First-principles data

With r2SCAN ΔSCF, we obtain for an O atom (of a hydroxyl; neighbours Ga at 1.92 Å (which has 4 O), In at 2.13 Å (6 O); H at 0.976 Å; 0.98 Å from the defect) at interstitial H (charge +1; as a hydroxyl; nearest metals Ga at 2.5 Å, In at 2.6 Å, Ga at 2.7 Å, Ga at 2.8 Å and In at 3.2 Å) in amorphous In-Ga mixed oxide with a molar In-to-Ga ratio of 1:2 (remark: a learned potential made the glass; without the cell's charged background, about 0.2 eV higher per unit of positive charge) an O 1s core-level shift (CLS) from the mean O binding energy in the pristine film of 1.63 eV.

Calculations on a Ti-for-Y substitution in cubic Y$_{2}$O$_{3}$ (charge 0, spin 1/2, on the Y site with 6 O at a mean 2.28 Å, about S6 symmetry) with HSE06 yield a total spin population on the O atoms of 0.07 electrons, a total spin population on the Ti atoms of 0.92 electrons and a total spin population on the Y atoms of 0.01 electrons.